Simulation summary

| Formula | Symmetry | Functional | Result |
|---|---|---|---|
| Sr3Mg5Zn6 | Immm | DFT (r2SCAN) | electrons per atom (filled shells, Zn 3d) 10; band centre from the Fermi level (filled shells, Zn 3d) -7.39 eV |
| Sr2Au4Ga3Bi | P-4m2 | DFT (r2SCAN) | electrons per atom (filled shells, Bi 6s) 1.8; band centre from the Fermi level (filled shells, Bi 6s) -11.10 eV; electrons per atom (filled shells, Bi 6p) 3.5; band centre from the Fermi level (filled shells, Bi 6p) -3.31 eV |
| C6H5Cl3KNO5Ru | P-1 | r²SCAN+rVV10 | electrons per atom (filled shells, Cl 3p) 5.5; band centre from the valence band top (filled shells, Cl 3p) -2.35 eV |
| Pd2ZnIn2 | P-3m1 | DFT (r2SCAN) | electrons per atom (filled shells, Pd 4d) 9.4; band centre from the Fermi level (filled shells, Pd 4d) -3.25 eV; electrons per atom (filled shells, Zn 3d) 10; band centre from the Fermi level (filled shells, Zn 3d) -7.31 eV; electrons per atom (filled shells, In 5s) 1.1; band centre from the Fermi level (filled shells, In 5s) -6.02 eV |
| Ba4Zn3Ga | Pmm2 | DFT (r2SCAN) | electrons per atom (filled shells, Ba 5p) 6.0; band centre from the Fermi level (filled shells, Ba 5p) -14.34 eV; electrons per atom (filled shells, Zn 3d) 10; band centre from the Fermi level (filled shells, Zn 3d) -7.24 eV; electrons per atom (filled shells, Ga 4s) 1.7; band centre from the Fermi level (filled shells, Ga 4s) -5.90 eV |
| La3Zn2Si2 | C2/m | DFT (r2SCAN) | electrons per atom (filled shells, Si 3p) 3.0; band centre from the Fermi level (filled shells, Si 3p) -2.32 eV |
| Sc2Zr5In | Amm2 | DFT (r2SCAN) | electrons per atom (filled shells, In 5p) 2.6; band centre from the Fermi level (filled shells, In 5p) -2.11 eV |
| TiNbVAl | F-43m | DFT (r2SCAN) | electrons per atom (filled shells, Ti 3d) 2.8; band centre from the Fermi level (filled shells, Ti 3d) -1.44 eV; electrons per atom (filled shells, Nb 4d) 4.5; band centre from the Fermi level (filled shells, Nb 4d) -1.59 eV; electrons per atom (filled shells, V 3d) 3.8; band centre from the Fermi level (filled shells, V 3d) -1.30 eV |
| Sr3Ir2Ge2 | Pbcm | DFT (r2SCAN) | electrons per atom (filled shells, Ir 5d) 8.4; band centre from the Fermi level (filled shells, Ir 5d) -2.27 eV; electrons per atom (filled shells, Ge 4s) 1.6; band centre from the Fermi level (filled shells, Ge 4s) -8.71 eV; electrons per atom (filled shells, Ge 4p) 3.4; band centre from the Fermi level (filled shells, Ge 4p) -2.61 eV |
| MnS2 | P21/m | r²SCAN+rVV10 | electrons per atom (filled shells, Mn 3d) 5.3; band centre from the valence band top (filled shells, Mn 3d) -3.69 eV; electrons per atom (filled shells, S 3p) 4.5; band centre from the valence band top (filled shells, S 3p) -3.32 eV |
| Li2CrTiSe4 | P2/m | DFT (r2SCAN) | electrons per atom (filled shells, Cr 3d) 4.7; band centre from the Fermi level (filled shells, Cr 3d) -2.84 eV; electrons per atom (filled shells, Ti 3d) 2.7; band centre from the Fermi level (filled shells, Ti 3d) -2.63 eV; electrons per atom (filled shells, Se 4p) 4.9; band centre from the Fermi level (filled shells, Se 4p) -3.58 eV |
| La6Ag5Ga | Immm | DFT (r2SCAN) | electrons per atom (filled shells, Ga 4s) 1.2; band centre from the Fermi level (filled shells, Ga 4s) -5.95 eV; electrons per atom (filled shells, Ga 4p) 2.2; band centre from the Fermi level (filled shells, Ga 4p) -1.36 eV |
| Y3AuSe2 | Immm | r²SCAN+rVV10 | electrons per atom (filled shells, Y 4d) 2.1; band centre from the Fermi level (filled shells, Y 4d) -2.75 eV; electrons per atom (filled shells, Au 5d) 9.5; band centre from the Fermi level (filled shells, Au 5d) -5.14 eV; electrons per atom (filled shells, Se 4p) 4.6; band centre from the Fermi level (filled shells, Se 4p) -4.42 eV |
| U2PtSi2 | C2/m | DFT (r2SCAN) | electrons per atom (filled shells, U 6d) 2.8; band centre from the Fermi level (filled shells, U 6d) -3.02 eV; electrons per atom (filled shells, U 5f) 3.0; band centre from the Fermi level (filled shells, U 5f) -0.79 eV; electrons per atom (filled shells, Pt 5d) 8.8; band centre from the Fermi level (filled shells, Pt 5d) -4.53 eV |
| Zr2Ti2Zn | C2/c | DFT (r2SCAN) | electrons per atom (filled shells, Zr 4d) 3.4; band centre from the Fermi level (filled shells, Zr 4d) -1.45 eV; electrons per atom (filled shells, Ti 3d) 2.9; band centre from the Fermi level (filled shells, Ti 3d) -1.19 eV; electrons per atom (filled shells, Zn 3d) 9.9; band centre from the Fermi level (filled shells, Zn 3d) -6.97 eV |
| Y4FeIn | C2/c | DFT (r2SCAN) | electrons per atom (filled shells, In 5p) 2.6; band centre from the Fermi level (filled shells, In 5p) -1.57 eV |
| SrFe2OS2 | Pmmn | DFT (r2SCAN) | electrons per atom (filled shells, Fe 3d) 6.4; band centre from the valence band top (filled shells, Fe 3d) -3.45 eV; electrons per atom (filled shells, O 2p) 5.2; band centre from the valence band top (filled shells, O 2p) -4.98 eV; electrons per atom (filled shells, S 3p) 5.1; band centre from the valence band top (filled shells, S 3p) -4.29 eV |
| La2Co2Al | C2/c | DFT (r2SCAN) | electrons per atom (filled shells, La 5d) 2.4; band centre from the Fermi level (filled shells, La 5d) -2.03 eV; electrons per atom (filled shells, La 4f) 0.2; band centre from the Fermi level (filled shells, La 4f) -1.32 eV; electrons per atom (filled shells, Co 3d) 7.9; band centre from the Fermi level (filled shells, Co 3d) -1.68 eV |
| VP | Pnma | DFT (r2SCAN) | electrons per atom (filled shells, V 3d) 4.0; band centre from the Fermi level (filled shells, V 3d) -2.13 eV; electrons per atom (filled shells, P 3p) 3.7; band centre from the Fermi level (filled shells, P 3p) -4.00 eV |
| MgPdAg | Cm | DFT (r2SCAN) | electrons per atom (filled shells, Pd 4d) 9.6; band centre from the Fermi level (filled shells, Pd 4d) -2.85 eV; electrons per atom (filled shells, Ag 4d) 9.9; band centre from the Fermi level (filled shells, Ag 4d) -5.20 eV |
| Mg3Rh2Ag3 | P-62m | DFT (r2SCAN) | electrons per atom (filled shells, Rh 4d) 9.0; band centre from the Fermi level (filled shells, Rh 4d) -1.77 eV; electrons per atom (filled shells, Ag 4d) 9.9; band centre from the Fermi level (filled shells, Ag 4d) -4.87 eV |
| Ca3In3Ga | C2/m | DFT (r2SCAN) | electrons per atom (filled shells, In 5s) 1.3; band centre from the Fermi level (filled shells, In 5s) -5.37 eV; electrons per atom (filled shells, In 5p) 2.7; band centre from the Fermi level (filled shells, In 5p) -1.85 eV; electrons per atom (filled shells, Ga 4s) 1.2; band centre from the Fermi level (filled shells, Ga 4s) -6.42 eV |
| Rb2ZrTe3 | P21/c | r²SCAN+rVV10 | electrons per atom (filled shells, Rb 4p) 6.0; band centre from the valence band top (filled shells, Rb 4p) -11.32 eV; electrons per atom (filled shells, Zr 4d) 2.8; electrons per atom (filled shells, Te 5s) 1.8; band centre from the valence band top (filled shells, Te 5s) -10.09 eV; electrons per atom (filled shells, Te 5p) 4.8 |
| MgCoSi | P4/nmm | DFT (r2SCAN) | electrons per atom (filled shells, Co 3d) 8.1; band centre from the Fermi level (filled shells, Co 3d) -2.25 eV; electrons per atom (filled shells, Si 3p) 3.6; band centre from the Fermi level (filled shells, Si 3p) -3.75 eV |